Computed values

| compound | space group | case | functional | result |
|---|---|---|---|---|
| BaGeAs2 | I-42d | (110) facet, 15.8 Å film | r2SCAN | E_surf 0.43 J/m^2 |
| ditantalum silicide | I4/mcm | (100) facet, 9.2 Å film | PET-OMAD-S (machine-learned potential) | E_surf 3.23 J/m^2 |
| ScSbO4 | P21/c | (001) surface, 13.2 Å film | LDA | ionization potential (IP) 7.10 eV |
| HfZrIr4 | F-43m | - | r²SCAN+D3(BJ) | enthalpy of formation -0.72 eV/atom |
| lutetium scandium hafnium nitride (Lu3ScHfN4) | Cm | - | OFR2 | D(E) averaged from about 0.4 eV below to about 0.4 eV above EF 0.335 states/eV per atom |
| copper vanadium oxide (CuVO3) | Cm | (010) facet, 6.3 Å film | LDA | ionization potential (IP) 5.40 eV |
| In3P2As | P-4m2 | iron at the indium position (site 2 of 3), 1 in 24 | r²SCAN+rVV10 | total spin moment per cell 5 μ_B; maximum atom-resolved spin moment 3.603 μ_B |
| BaRuAsF | P4/nmm | - | optB88-vdW | theoretical VBM–CBM gap 0.00 eV |